Computed values

| Formula | Symmetry | Method | Tuned short-range exact-exchange mixing parameter [%] | ⟨r²⟩ − ⟨r⟩² of the Wannier function used for tuning [Å²] |
|---|---|---|---|---|
| Cs2Se2 (cesium selenide) | P-62m | an optimally tuned hybrid (PBE-based) | 47.5 | 4.43 |